Simulation summary

At the r²SCAN+U level, BaSrFe4O8 (P-31m) shows a D_calc of 4.59 g/cc and a signed distance to the hull of all other phases (positive above) of -4 meV per atom.
At the r2SCAN level, the (103) surface of SrNi2As2 (I4/mmm) (no spin) shows a workfunction of 3.77 eV.